- Co₂Hf (Fd-3m): PBE+rVV10L near-Fermi-level density of states (DOS, window half-width ≈ 0.4 eV) 1.292 states/eV per atom, spin polarization near the Fermi level -11.40 %, highest spin magnetic moment among all atomic sites 0.243 μB
- MnFeNi (P3m1): r2SCAN near-Fermi-level density of states (DOS, window half-width ≈ 0.4 eV) 1.272 states/eV per atom